compound, symmetry, system, theory, remark, ⁵⁷Fe isotropic HFC constant [MHz], anisotropic ⁵⁷Fe hyperfine coupling constant b (A∥ = a + 2b) [MHz]
monoclinic HfO2, P21/c, "interstitial Fe, charge -1, spin 1/2, about C1 symmetry, nucleus: Fe with 4 O at 1.95 to 2.20 Å and 5 Hf at 2.55 to 2.74 Å, part of the defect and with the most spin", DD-PBE0 on HSE06 geometries, "transition-metal guests' couplings missed their lab check; the orbital term is left out, and may be large", -30.0, -10.1
GaN, -, "Fe substitutional on Ga (Fe_Ga), charge 0, spin 5/2, about C3v symmetry, nucleus: Fe with 4 N at 1.96 to 1.97 Å, part of the defect and with the most spin", PBEsol on HSE06 geometries, "transition-metal guests' couplings missed their lab check; the orbital term is left out, and may be large", -11.4, 0.06
anatase (TiO₂), -, "Fe substitutional on Ti (Fe_Ti), charge -1, spin 5/2, about D2d symmetry, nucleus: Fe with 6 O at 1.98 to 2.04 Å, part of the defect and with the most spin", DD-PBE0 on HSE06 geometries, "transition-metal guests' couplings missed their lab check; the orbital term is left out, and may be large", -19.6, -0.01